amorphous mixed oxide of indium, gallium and zinc in the atomic proportions 5:1:3, O atom (neighbours Ga at 1.86 Å (which has 4 O), In at 2.10 Å (5 O), In at 2.27 Å (6 O); 2.73 Å from the defect) at an O vacancy (charge +2; the missing O was bonded to 1 In, 1 Ga and 2 Zn; nearest metals Zn at 2.0 Å, Zn at 2.3 Å, In at 2.6 Å, Ga at 2.9 Å and Ga at 3.2 Å) / r2SCAN meta-GGA (remark: not checked against measurements; a learned potential made the glass; includes a lasting rearrangement of the glass; without the cell's charged background, about 0.2 eV higher per unit of positive charge; with the core hole its sign may differ) / initial-state O 1s core-level shift (CLS) from the mean O binding energy in the defect-free film: -0.18 eV / initial-state contribution to the O 1s binding energy shift, referenced to the same atom with no defect present: -0.69 eV
underdense amorphous InGaZnO4 of density 5.53 g/cm³, O atom (bonded to 1 In and 2 Ga; 3.17 Å from the defect) at interstitial H (charge +1; as a hydroxyl; nearest metals Zn at 2.5 Å, Zn at 2.5 Å, In at 2.8 Å, Zn at 3.4 Å and In at 3.5 Å) / r2SCAN meta-GGA (remark: not checked against measurements; a learned potential made the glass; without the cell's charged background, about 0.2 eV higher per unit of positive charge; with the core hole its sign may differ) / initial-state O 1s core-level shift (CLS) from the mean O binding energy in the defect-free film: 0.61 eV / initial-state contribution to the O 1s binding energy shift, referenced to the same atom with no defect present: 0.05 eV
amorphous mixed oxide of indium, gallium and zinc in the atomic proportions 4:1:1, O atom (bonded to 4 In; 3.24 Å from the defect) at interstitial H (charge -1; as H on metal; nearest metals In at 1.8 Å, In at 2.0 Å, In at 2.4 Å, In at 3.2 Å and In at 3.6 Å) / r2SCAN meta-GGA (remark: not checked against measurements; a learned potential made the glass; the structure isn't a minimum in HSE06; usually not the lowest form at this charge; includes a lasting rearrangement of the glass; without the cell's charged background, about 0.2 eV higher per unit of positive charge; with the core hole its sign may differ) / initial-state O 1s core-level shift (CLS) from the mean O binding energy in the defect-free film: 0.68 eV / initial-state contribution to the O 1s binding energy shift, referenced to the same atom with no defect present: -0.03 eV
amorphous In-Ga-Zn oxide (In:Ga:Zn = 2:1:1), O atom (bonded to 1 In and 2 Ga; to 1 In, 2 Ga and 1 Zn without the defect; 2.02 Å from the defect) at an O vacancy (charge +2; the missing O was bonded to 2 In, 1 Ga and 1 Zn; nearest metals Zn at 2.2 Å, Ga at 2.4 Å, In at 2.4 Å, In at 2.6 Å and Zn at 3.5 Å) / r2SCAN meta-GGA (remark: not checked against measurements; a learned potential made the glass; without the cell's charged background, about 0.2 eV higher per unit of positive charge; with the core hole its sign may differ) / initial-state O 1s core-level shift (CLS) from the mean O binding energy in the defect-free film: 0.48 eV / initial-state contribution to the O 1s binding energy shift, referenced to the same atom with no defect present: 0.69 eV